Computed values

When the initial uptake of RuO4 with no inhibitor on Si(100)-(2×1), with one Cl on each dimer atom versus amorphous SiO2 with 4.1 OH per nm² (precursor at 10 Pa) is calculated with transition-state theory on r2SCAN+rVV10 (no better than guessing on published processes) (remark: this method missed its lab check on sticking probabilities; first steps on ideal surfaces, not a film's selectivity; one patch of a glass that a learned potential made; the limits are for a further step that takes 1 s or no time; the slab has a lower form; this approach missed its lab check on selectivity; uptake on Cl-terminated Si may be too high), the lower limit of the log10 uptake rate ratio (Cl-terminated Si/SiO2) at 150 °C is 11.3, the lower limit of the log10 uptake rate ratio (Cl-terminated Si/SiO2) at 250 °C is 10.0, the lower limit of the log10 uptake rate ratio (Cl-terminated Si/SiO2) at 350 °C is 9.1, the upper bound on log10 of the ratio of the uptake rate on Cl-terminated Si to that on SiO2 at 150 °C is 23.4, the upper bound on log10 of the ratio of the uptake rate on Cl-terminated Si to that on SiO2 at 250 °C is 22.0 and the upper bound on log10 of the ratio of the uptake rate on Cl-terminated Si to that on SiO2 at 350 °C is 21.1.